Q: What does HSE give for a Re atom occupying a Si lattice site in MgCu2SiSe4 (Pmn2_1) (1-in-4 replacement) (remark: doubtful: it includes the strain energy of another functional's geometry)?
A: The substitutional energy is 3.0 eV.

Task: estimate the r2SCAN+D3(BJ) result for In5AlAs6 (P31m).
Answer: V/N 27 Å^3/atom

Task: estimate the GGA-PBEsol result for Ce2U2B3C5 (Pmm2) (remark: doubtful: the cell and its end members may not have kept one structure).
Answer: enthalpy of mixing ΔH_mix from the Pmm2 end members U4B3C5 and Ce4B3C5 4.534 meV per atom

Q: What does PET-OMAD-S (machine-learned potential) give for a (010) slab of Ag2GeSSe2 (Cmc2_1) (3.6 Å thick film)?
A: The surface energy γ is 0.2 J/m².

Task: estimate the vdW-DF result for a (11-20) slab of Zn5Se3Te2 (R3m) (8.2 Å thick film).
Answer: electron affinity 3.4 eV

Q: What does r²SCAN give for a Sn atom occupying a Ga lattice site (site 2 of 2) in MgScIr4Ga2 (P4/mmm) (12.5% Sn doping)?
A: The length of lattice vector a is 4.363 Å, the unit-cell edge length c is 6.180 Å, the average bond length at the dopant site (8 nearest neighbors) is 2.732 Å and the change in average atomic volume is 1.302 %.

Q: What does r²SCAN give for neutral antisite Nb on the Pd sublattice in NbFe4Pd (F-43m) (cell size N_atoms = 24)?
A: The mean outward relaxation of the nearest neighbours around the defect is 0.006 Å and the maximum change in position of a host atom is 0.058 Å.

Q: What does HSE give for a Pb atom occupying a Ge lattice site (site 1 of 5) in Ti4GaGe7 (C2) (1-in-28 replacement)?
A: The electronic density of states near the Fermi level (within about 0.4 eV) is 0.220 states/eV per atom.

Q: What does r2SCAN+D3(BJ)-ATM+SOC give for a (010) slab of Sc6Ge2PTe3 (C2/m) (5.9 Å thick film)?
A: The electronic density of states near the Fermi level (within about 0.2 eV) is 0.746 states/eV per atom.

Task: estimate the r2SCAN-L result for Ca4PtBiO (I4mm).
Answer: electronic density of states near the Fermi level (within about 0.4 eV) 0.327 states/eV per atom

Task: estimate the optPBE-vdW result for CaMgAuAl (C2/m).
Answer: electronic density of states near the Fermi level (within about 0.2 eV) 0.457 states/eV per atom

Q: What does r²SCAN give for an As atom occupying a Te lattice site (next to 2 Hg and 2 Zn) in HgZn3Te4 (Pmm2) (1-in-16 replacement) (remark: doubtful)?
A: The substitutional energy is 1.0 eV.